Computed values

| Crystal | System | Method | Remark | Highest harmonic frequency from the guest-only partial Hessian [cm-1] | 2nd highest harmonic vibrational wavenumber of the guest in the rigid glass [cm-1] | Harmonic vibrational frequency of the guest's 3rd highest mode with the glass atoms frozen [cm-1] | 4th highest harmonic vibrational wavenumber of the guest in the rigid glass [cm-1] | 5th highest harmonic vibrational wavenumber of the guest in the rigid glass [cm-1] |
|---|---|---|---|---|---|---|---|---|
| La2Si2O7 (amorphous) | one triplet O2 molecule, transition-state geometry, bottleneck of one simulation cell, centered 1.36 Å from the nearest atom of the unperturbed host, shortest guest–host contact 2.51 Å (O···O) | r2SCAN+rVV10 | a learned potential made the glass; bonds of the glass change; the search can miss sites where the gas takes an electron or reacts; a lower path may be missing | 1340 | 310 | 290 | 240 | 170 |